Computed values

With PBEsol on rescaled r2SCAN geometries, we obtain for one fluorine atom captured by a single vacancy in Os [P6₃/mmc] (exposed to F₂ gas at 1 bar, equilibrium vacancy population, compound formation suppressed) (remark: not checked against measurements) a log₁₀ solubility of F (F/host atomic ratio) at 100 °C of -48.3, a log₁₀ solubility of F (F/host atomic ratio) at 400 °C of -28.5 and a log₁₀ solubility of F (F/host atomic ratio) at 800 °C of -19.3.